Q: What does LDA give for ScRuGa (space group Cmcm)?
A: The D(E) averaged from about 0.2 eV below to about 0.2 eV above E_F is 0.368 states/eV per atom.

Task: estimate the r2SCAN result for RhNiCuSn (space group F-43m) (remark: doubtful: a missing or small moment may come from starting with too little spin, or none).
Answer: D(E) averaged from about 0.2 eV below to about 0.2 eV above E_F 0.586 states/eV per atom and average band velocity magnitude at E_F 4.639 10⁵ m/s